compound, symmetry, system, functional, remark, result
Au/Pt(100) (single adatom), -, -, transition-state theory on r2SCAN+rVV10, this method missed its lab check on barriers, rate per path of hopping in the easiest direction (25 °C) 11 s⁻¹; rate per path of hopping in the easiest direction (100 °C) 2000 s⁻¹; rate per path of hopping in the easiest direction (250 °C) 760000 s⁻¹; rate per path of hopping in the easiest direction (400 °C) 2e+07 s⁻¹
"the aqueous cleavage of the Sn-O bond of Sn(OH)3-OZn(OH)(H2O)2 (a cluster model of an oxide of In, Ga, Zn or Sn, such as IGZO or ITO) by H3PO4", -, "3 further explicit waters, etchant at 1 mol/L, a path on which the metal first binds the new group", ωB97M-V/C-PCM//B3LYP-D4, "this method missed its lab check; in ωB97M-V/SMD it lies below a neighboring minimum, so is no barrier from that side; includes the metal's uptake of water; the metal may hold too few waters; forms with a further bridge, which can be much lower, were left out", "Gibbs energy of the second transition state relative to the separated reactants (H transfer, 25 °C) -144.8 kJ/mol"
non-crystalline TiO2, -, "reaction Ti-O + HCl → Ti-Cl + H-O of one molecule with one Ti-O bond, one scissile bond of 1.92 Å selected for a low-lying transition state, with 5 O around the target Ti and 3 Ti around the leaving O, whose other bonds are at 101° and 131° to it", r2SCAN+rVV10, this method missed its lab check on reaction energies; a learned potential made the glass; other bonds change too; the search is unsure in glasses with a metal; the attacked bond doesn't fully break, "reaction energy (from the free gas and the empty glass, negative if favourable) -0.02 eV"
MgO, Fm-3m, "Li on Mg's site next to a vacancy of Mg, charge -1, spin 1, about C2v symmetry, nucleus: Mg with 6 O at 2.02 to 2.20 Å, 2.2 Å from the atom with the most spin, mean of 2 alike", HSE06, the isotropic part lacks core polarization, isotropic ²⁵Mg hyperfine coupling a 2.29 MHz; axial ²⁵Mg hyperfine coupling b (A∥ = a + 2b) -0.52 MHz
amorphous indium gallium zinc oxide with an atomic ratio of In:Ga:Zn = 4:1:1, -, "O atom (bonded to 2 In and 2 Ga; 2.45 Å from the defect) at an O vacancy with one H 4.1 Å away (charge -1; as H on metal; the missing O was bonded to 3 In and 1 Ga; the metals nearest to the vacant site are In at 1.6 Å, In at 1.7 Å, In at 2.5 Å, In at 3.3 Å and In at 3.4 Å)", r2SCAN, "not checked against measurements; a learned potential made the glass; it may ionize in a larger cell; metals trap two of the electrons, and in HSE06 such forms are almost never as stable as charge +1; without the cell's charged background, about 0.2 eV higher per unit of positive charge; with the core hole its sign may differ", initial-state O 1s binding-energy shift (relative to its element's mean in the defect-free film) 0.17 eV; initial-state O 1s binding-energy shift (relative to the same atom without the defect) -0.42 eV
the gas-phase dissociative electron attachment e⁻ + SiCpH3 → SiCpH2⁻ + H, -, -, PBE0-D3(BJ)//ωB97X-D3(BJ), not checked against measurements, thermochemical threshold energy at 0 K 2.18 eV
SiH3F adsorbed on Si-terminated ZrSi2(021) (axes c < a < b), -, -, rev-vdW-DF2, -, shortest bond from adsorbate Si to surface Zr 3.30 Å; shortest bond from adsorbate H to surface Zr 2.08 Å; F-Si bond length within the adsorbate 1.62 Å; longest Si-H bond length within the adsorbate 1.53 Å
amorphous oxide of Ga and Zn in the atomic ratio 2:1, -, "Zn atom (bonded to 4 O; 3.37 Å from the defect) at an O vacancy (charge +2; the missing O was bonded to 3 Ga; nearest metals Ga at 2.5 Å, Ga at 3.3 Å, Zn at 3.3 Å, Zn at 3.4 Å and Ga at 3.5 Å)", r2SCAN, "not checked against measurements; a learned potential made the glass; includes a lasting rearrangement of the glass; without the cell's charged background, about 0.2 eV higher per unit of positive charge; with the core hole its sign may differ", initial-state Zn 1s binding-energy shift (relative to its element's mean in the defect-free film) -0.27 eV; initial-state Zn 1s binding-energy shift (relative to the same atom without the defect) -0.05 eV
amorphous Ga2O3 (a-Ga2O3), -, "Ga atom (bonded to 4 O at 1.83 to 1.91 Å) (the higher in coupling of 2 such), melt-quench model no. 5, without defects", r2SCAN with semicore states, such values missed their lab check; a learned potential made the glass, quadrupole coupling C_Q of ⁷¹Ga 17.1 MHz
"bare, unpassivated (100) TiN", -, "C atom (bonded to H and 2 C; one of 3 alike) of intact adsorbed Pt(MeCp)Me3, adsorbate coverage of 0.86 per nm²", PBEsol ΔSCF on r2SCAN+rVV10 geometries, "not checked against measurements; partly dissociated, with a bond stretched by over 18%", "core-level C 1s binding-energy shift (relative to C bonded to H, 2 C and Pt in gaseous Pt(MeCp)Me3, a mean over 3 such atoms, after adding the adsorbate-free surface's work function) -2.82 eV"
disilicon dinitride oxide (Si2N2O), Cmc21, "sinoite structure (lattice parameters c < b < a), tension along [010] under uniaxial stress", r2SCAN, this method missed its lab check, ideal tensile strength (first peak of the true stress) 53.1 GPa; ratio of the ideal strength to the Young's modulus 0.233
Sc-O bond-breaking step in wet etching of Sc2O3 (modeled by the ScF2(H2O)-OSc(OH)2(H2O) cluster) by liquid water, -, "3 extra explicit H2O, pure water, hydrolysis reaction", LC-ωPBE-D3(BJ)/SMD//B3LYP-D4, "this method missed its lab check; the change with temperature is unreliable; the metal has fewer neighbors than in many solids, so may react far more easily than its film; the metal may hold too few waters; ωB97M-V's barriers on metals are below measured ones; forms with a further bridge, which can be much lower, were left out", "log10 of the Eyring rate per bond in s⁻¹ (80 °C, in pure water) 5.8; log10 of the Eyring rate per bond in s⁻¹ (160 °C, in pure water) 6.9"
Co(CO)3(NO) adsorbed on Co/Si-terminated CoSi(100) precovered with 13.7 Si per nm², -, 1.17 nm² cell, rev-vdW-DF2, this method missed its lab check on clean surfaces; an adsorbed state may be short-lived; a pose with a barely broken bond is lower; it may split as it lands; the clean surface was searched harder than the layer, change in adsorption energy from the clean surface (positive if weaker) 0.17 eV
hydroxylated wz-ZnO(0001) (5.6 μ-OH nm⁻²), -, "C atom (in C4H9O; bonded to 3 H and C; one of 3 alike) of the adsorbed product of the step OH* + tBuOH → OtBu* + H2O, adsorbate coverage of 0.92 per nm²", r2SCAN+rVV10, the slab has an unscreened polarization field; the product may have lower forms, shortest bond length C-H 1.09 Å; longest bond length C-H 1.10 Å; bond length C-C 1.53 Å; height above the adsorbate-free surface's top heavy atom 1.7 Å
2H-WSe2 (P63/mmc) with S on 2.08% of the Se sites (6.7×10²⁰ cm⁻³), -, "bulk layered crystal, periodic array of neutral dopants, at the undoped r2SCAN+rVV10 lattice, no spin-orbit coupling", HSE06 on r2SCAN+rVV10 geometries, not checked against measurements, "band velocity relative to the undoped band's (corrected for the array's band folding, conduction band, at the level that one electron per dopant would reach) 0.99; spectral weight kept by the unfolded band (conduction band, at the level that one electron per dopant would reach) 100 %; share of the band on S (conduction band, at the level that one electron per dopant would reach) 0.4 %; share of the band on the replaced atom before doping (conduction band, at the level that one electron per dopant would reach) 0.5 %"
a single F adatom on Rh(111), -, -, PBEsol, not checked against measurements, adsorption energy from the free atom (negative if bound) -3.938 eV
unpassivated GaP(110) surface, -, "etch step *GaCl + HCl(g) → *GaCl-Cl + H (on 1 P), where Cl is shared with Ga (HCl splitting its H-Cl bond; once the site has reacted with 1 HCl), cell area 1.25 nm²", r2SCAN+rVV10, not checked against measurements; a higher saddle may lie on the way; the saddle covers only a later part of the step, activation barrier (from the start of the path) 1.09 eV; transition-state energy (relative to the separated reactants) -0.54 eV
(101) face of α-cristobalite SiO2 carrying 4.9 NH2 per nm², -, "etch step (*O)3SiF + HF(g) + HF(g) → (*O)2SiF2 + *OH + HF(g) (HF breaking the Si-O back bond, with a second HF as the proton's relay), in-plane cell area of 1.63 nm²", rev-vdW-DF2//r2SCAN+rVV10, "not checked against measurements; the surface is metastable, as it has a lower form", "co-adsorption energy of both molecules before reaction (negative if bound) -1.30 eV; reaction energy (from the separated reactants to the separated products) 0.32 eV; reaction energy (from the separated reactants to the separated products, at the best site found) -0.42 eV; reaction energy (from the separated reactants to the adsorbed products, before desorption) -0.25 eV"
polar orthorhombic (Pca21) Hf0.5Zr0.5O2 with Sn on 6.25% of the cation sites, -, "(111) film at -2% biaxial strain, one quasi-random Hf15Zr15Sn2O64 cell, lowest unconstrained path found for polarization reversal in 32 formula units", r2SCAN, not checked against measurements, switching barrier 27.5 meV per formula unit
gas-phase reaction CH2CCHCHCHCCH → CH2CCCHCHCCH + H, -, -, CCSD(T)//PBE0-D3(BJ), not checked against measurements, reaction enthalpy at 298 K 361.2 kJ/mol
the gas-phase dissociative ionization e⁻ + AsMe2(OtBu) → AsMe2⁺ + OtBu + 2 e⁻, -, -, PBE0-D3(BJ)//ωB97X-D3(BJ), not checked against measurements, thermochemical threshold energy at 0 K 10.83 eV
Bi at an Mo site in a-MoN, -, average over sites, r2SCAN, not checked against measurements; a learned potential made the glass; only 2 sites gave a value; sites were chosen for an easy hop of the host's atom, binding energy to a neighbouring Mo vacancy (positive if they attract) 1.88 eV; barrier to hop into a neighbouring Mo vacancy 0.55 eV
Si0.5Ge0.5(001)/SiO2 heterostructure with the Si0.5Ge0.5 epitaxially strained to Si, -, O atom (bonded to 2 Si at 1.65 Å with an angle of 127°; 2.5 Å from the defect's centre; 1.4 Å into the Si0.5Ge0.5 from the interface) at interstitial H (charge 0; spin moment 1 μB; 0.6 Å into the amorphous SiO2 from the interface) in a stack, PBEsol ΔSCF on HSE06 geometries, atoms' shifts narrowly missed their lab check; one small model of the interface; the alloy is an ordered stand-in; the mean of any spin-split line; includes a wider rearrangement of the stack, core-level O 1s binding-energy shift (relative to the same atom without the defect) 0.27 eV
SiH4* dissociation to SiH3* + H* on F/Ru(0001) with 11.8 F atoms/nm², -, A = 1.02 nm², optB88-vdW//rev-vdW-DF2, not checked against measurements; an adsorbed state may be short-lived, reaction energy (each species adsorbed separately) 0.02 eV
gaseous Co(acac)(C2H4)⁻, -, "doublet, anion of: (acetylacetonato)(ethylene)cobalt", ωB97X-D3(BJ), -, Hirshfeld charge on the Co atom 0.02 e; Hirshfeld charge on the acetylacetonato ligand -0.49 e; Hirshfeld charge on the ethylene ligand -0.52 e; Hirshfeld spin population on the Co atom 1.19; Hirshfeld spin population on the acetylacetonato ligand 0.01; Hirshfeld spin population on the ethylene ligand -0.21
theta-tantalum(III) nitride, P-6m2, "V_Ta-Sn_Ta complex, lowest-energy structure on the migration pathway", RPBE, not checked against measurements, local moment on the solute 0.0 μB; change in the total moment from the defect 0.0 μB
amorphous indium gallium zinc oxide with an atomic ratio of In:Ga:Zn = 2:1:3, -, "In atom (with a share of the trapped electrons; neighbours O at 2.21, 2.22, 2.23, 2.27 and 2.46 Å; nearest metal Ga at 3.02 Å; 5.73 Å from the defect) at an O vacancy holding one H (charge -1; as H on metal; the missing O was bonded to 2 In and 2 Zn; nearest metals Zn at 1.8 Å, Zn at 1.9 Å, In at 2.4 Å, In at 3.1 Å and Zn at 3.5 Å)", r2SCAN, "not checked against measurements; a learned potential made the glass; the structure isn't a minimum in HSE06; it may ionize in a larger cell; metals trap two of the electrons, and in HSE06 such forms are almost never as stable as charge +1; without the cell's charged background, about 0.2 eV higher per unit of positive charge; with the core hole its sign may differ", initial-state In 1s binding-energy shift (relative to its element's mean in the defect-free film) 0.24 eV; initial-state In 1s binding-energy shift (relative to the same atom without the defect) -0.32 eV
rutile tin(IV) oxide, -, "Ga_Sn-Al_Sn complex, lowest-energy configuration for each charge state", HSE06, the pair may not be bound; the supercell may bias an open shell's anisotropy; not checked against measurements, transition level above the valence band top at a hydrostatic volume change of -1.5% (-1/-2) 1.515 eV; transition level above the valence band top at a hydrostatic volume change of +1.5% (-1/-2) 1.506 eV; transition level above the valence band top at -2% biaxial strain in the (001) plane (-1/-2) 1.524 eV; transition level above the valence band top at +2% biaxial strain in the (001) plane (-1/-2) 1.489 eV; transition level above the valence band top at -1% strain under uniaxial stress along [100] (-1/-2) 1.516 eV; transition level above the valence band top at +1% strain under uniaxial stress along [100] (-1/-2) 1.512 eV
interstitial O near the interface of HfO2 on GaN(0001), -, "4.4 Å into the amorphous HfO2 from interface 2, the N face, (000-1), of GaN against HfO2, bonded to 3 Hf + 1 O at charge 0, bonded to 4 Hf at charge -2", HSE06, one site in one model, "net spin moment (charge state 0) 0.00 μB; length of the O atom's shortest bond, to O (charge state 0) 1.428 Å; intrinsic atomic orbital (IAO) charge of the O atom (charge state 0) -0.44 e"
"V-doped 4H-SiC (P6₃mc, 1.3×10²¹ cm⁻³, 2.78% of C sites substituted)", -, "periodic dopant array (neutral), hexagonal site, first shell 4 Si, lattice not relaxed for doping (undoped r2SCAN), Cs point group at the site, without SOC", HSE06 on r2SCAN geometries, "not checked against measurements; another form is close in energy, and other methods may prefer it; one dopant per cell can't show mixed charge states", number of free carriers per dopant in the host's bands 0.00
HfO2/SiO2 on Si(110), -, Hf atom (bonded to 5 O at 2.04 to 2.14 Å and 1 Hf at 3.39 Å; 2.1 Å from the defect's centre; 3.3 Å into the amorphous HfO2 from the SiO2/HfO2 interface nearest the channel's upper face) at an O vacancy (charge 0; 3.5 Å into the amorphous HfO2 from the SiO2/HfO2 interface nearest the channel's upper face) in a stack, HSE06, one small model of the interface, intrinsic-atomic-orbital (IAO) charge of Hf (ground state) 1.25 e
CoCl2(10-14) carrying one additional CoCl2 formula unit, -, "reaction Co(OCH3)* + Cl* → CoCl(OCH3)(g) at the added Co atom (originally bonded to 4 Cl), cell area 1.49 nm²", HSE06-D3(BJ)//r2SCAN+rVV10, not checked against measurements, desorption energy of the etch product 1.76 eV